| compound | space group | system | theory | remark | result |
|---|---|---|---|---|---|
| YAgS$_{2}$ | C2/m | - | r2SCAN+D3(BJ)-ATM+SOC | - | CBM effective mass 0.82 m_e |
| W2IrRh | I4/mmm | (100) surface, 9.7 Å film | HSEsol | doubtful: it includes the strain energy of another functional's geometry | surface energy per unit area 3.94 J m⁻² |
| ScSb$_{5}$Se$_{6}$Te$_{3}$ | Cm | atomically thin sheet, 2-layer | LDA | doubtful | conduction band minimum below the vacuum level 3.92 eV |
| Sr$_{3}$Bi$_{2}$S$_{4}$Te$_{2}$ | R$\bar{3}$m | - | r2SCAN+D3(BJ) | - | cell length a 4.257 Å; c-axis length 61.86 Å |